Simulation summary

When Se on S's site beside a vacancy of S across the layer in free-standing monolayer 2H-WS₂ is calculated with dielectric-dependent range-separated hybrid r²SCAN, the lowest-energy charge state for a mid-gap Fermi level is 0.00 e, the q_max (stable charge states) is 0.00 e and the most negative thermodynamically stable charge is -1 e.